DFT results

formula & symmetry & system & theory & remark & result & experiment \\
\hline
Li2CaI4 & C2/m & - & PET-OMat-S (machine-learned potential) & - & B_0 11 GPa & - \\
Hf2ZrGa3 & Cmmm, No. 65 & under biaxial strain of +0.75% in the (001) plane & PBEsol & - & volume per atom 18.0 Å3/atom & - \\
Rb2In2As2O & C2/m, No. 12 & - & HSE06 & - & theoretical E_gap 1.48 eV & - \\
HfZrMn4 & F-43m, No. 216 & - & PBEsol+DMFT & - & maximum long-time d-shell magnetic moment in the paramagnetic phase 0.817 Bohr magnetons; max. d-shell μ_inst 2.180 Bohr magnetons; mass enhancement m*/m 1.847 & - \\
PtTiCuAl3 & Pmm2, No. 25 & - & r2SCAN & - & volume per atom 16.9 Å3/atom & - \\
WO3 & P-421m, No. 113 & - & HSE06 & - & theoretical E_gap 2.52 eV & WO3 (P21/c): band gap = 2.7 eV (indirect) \\
Sn2HfSiO6 & R3 & -1% biaxial strain in the (0001) plane & LDA & - & theoretical E_gap 2.02 eV & - \\
Pb2NH & P-3m1, No. 164 & - & HSE06 & - & volume per atom 17.5 Å3/atom & - \\
K4AuI2Cl & P2/m, No. 10 & - & mTASK & doubtful & m_h* (harmonic average over directions) 2.095 m₀ & - \\
RuIn3 & P42/mnm & -1.2% biaxial strain in the (110) plane & PBEsol & without LO-TO splitting & highest Γ-point phonon frequency 262 cm-1 & - \\
Lu2MnNi3Ge4 & C222, No. 21 & - & r2SCAN & doubtful: a missing or small moment may come from starting with too little spin, or none & density of states within about 0.4 eV of the Fermi energy 0.554 states/eV per atom; G_VRH 64.89 GPa; aggregate Young's modulus Y (VRH) 168.2 GPa; Γ-point frequency of the computational cell's topmost phonon branch 336.7 cm-1; mixing energy relative to LuMn2Ge2 and LuNi2Ge2 in the I4/mmm structure 67.05 meV atom⁻¹ & - \\
BaSnF4 & Amm2, No. 38 & - & SG4 & - & formation energy per atom -2.99 eV atom⁻¹ & - \\
Au3TaSe2Te2 & Cmm2 & - & r2SCAN & - & lowest q = 0 optical phonon frequency ν_opt (minus sign if imaginary) 28.99 cm-1; average lattice thermal conductivity at room temperature 1.017 W m-1 K-1; isotropic average of the lattice thermal conductivity tensor at room temperature in the absence of isotopic disorder 1.018 W m-1 K-1 & - \\
Mg2HfO4 & C2/m & - & RS-DDH & - & theoretical E_gap 6.65 eV & - \\
YSH & P63/mmc, No. 194 & - & LDA & - & theoretical minimum vertical band gap 1.746 eV & - \\
Ba3Sr2N2S2 & Cm, No. 8 & - & HSE06 & - & S-wave velocity of the polycrystalline material 1.919 km/s; θ_D from the mean sound velocity 210.2 K & - \\
YSc3S6 & Cm, No. 8 & - & PET-OMAD-S+D3(BJ) (machine-learned potential) & - & formation energy per atom -2.06 eV atom⁻¹ & - \\
MgLaGa2 & P4/mmm & - & optPBE-vdW & doubtful & average Fermi velocity 5.314 10⁵ m/s & - \\
MgGa2HfO6 & R3, No. 146 & uniaxial strain ε = -2.4% along [11-20] & HSE06 & - & theoretical minimum vertical band gap 5.452 eV & - \\
B2PSb & R3m & -1% uniaxial strain along [11-20] & PBEsol & - & E(ε) − E(0) 1.220 meV atom⁻¹; σ (uniaxial, tension positive) -2.695 GPa & - \\
1T-WS2 & - & - & rVV10 & - & theoretical E_gap 0.00 eV & WS2 (phase not stated): band gap = 1.4 eV (n-type, approximate value) \\
LaPtGe3 & I4mm, No. 107 & uniaxial strain ε = +3% along [001] & HSE12s & - & volume per atom 20.4 Å3/atom & - \\
Rb2MnGeS4 & I-42m, No. 121 & - & PBEsol & - & G_VRH 14.21 GPa; aggregate Young's modulus Y (VRH) 36.25 GPa; Γ-point frequency of the computational cell's topmost phonon branch 380.2 cm-1; maximum atom-resolved spin moment 4.180 Bohr magnetons; Hill-averaged Poisson ratio 0.276; longitudinal wave velocity of the polycrystalline aggregate 3.579 km/s & - \\
CuAlC4N4 & P-43m & - & HSE06 & - & theoretical minimum vertical band gap 4.571 eV & - \\